With r2SCAN, we obtain for Cs2RbMgF6 (Fm-3m) a field gradient Vzz (F) of 7.80 ×10²¹ V/m² and a field gradient's asymmetry (F) of 0.20.